Computed values

1. TiZnAg$_{2}$S$_{2}$Te$_{2}$ (space group Fmm2, No. 42): PBEsol average DOS within approximately ±0.2 eV of the Fermi level 0.126 states/eV per atom